Simulation summary

Within HSE06 hybrid DFT, In4ScN5 in I4/m is found to have a mean atomic volume of 12 Å³ per atom.
Within SevenNet-0 (machine-learned potential), HgCdMg2Te4 in I-4 is found to have an E_f of -0.6 eV/atom.
InPdAu2 in I-4m2 was studied in BLYP, where its theoretical Eg equals 0.0 eV.
Te4O4Se3S in Cm was studied in HSE06+D3(BJ), where its mean atomic volume equals 19 Å³ per atom.
InCoNiSc in F-43m was studied in GGA-PBEsol, where its wavenumber of the lowest-lying optical phonon at the Brillouin zone centre (negative if imaginary) equals 158.2 cm-1.
Within MACE-MPA-0 (machine-learned potential), VNbO5 in Ama2 (under biaxial strain of +1.2% in the (001) plane) is found to have a strain energy Es of 0.849 meV per atom and an average in-plane normal stress (+ tensile, − compressive) of 0.526 GPa.
Within r2SCAN meta-GGA, RhIrAl2 in Fm-3m is found to have a bulk modulus K of 234 GPa.
Within SOGGA11, KRbAuBr3I in Pm is found to have a theoretical Eg of 0.0 eV.
CdLi2I4 in P-42m was studied in r2SCAN meta-GGA (remark: without LO-TO splitting), where its highest Γ-point phonon frequency equals 297 cm-1.
Within rev-vdW-DF2, Zr3Mg5 in I4/mmm is found to have a near-Fermi-level density of states (DOS, window half-width ≈ 0.2 eV) of 1.076 states/eV per atom.
Within HSE06 hybrid DFT, Pt2SOTe2 in Cm is found to have a theoretical Eg of 0.0 eV.
BSe (boron monoselenide) in R-3m (+2% biaxial strain in (0001), no Poisson relaxation) was studied in MACE-MPA-0+D3(BJ) (machine-learned potential) (remark: doubtful: it relaxed to a cell whose proportions differ from the given one's by over 8%), where its strain energy Es equals 9.280 meV per atom and its average in-plane normal stress (+ tensile, − compressive) equals 3.793 GPa.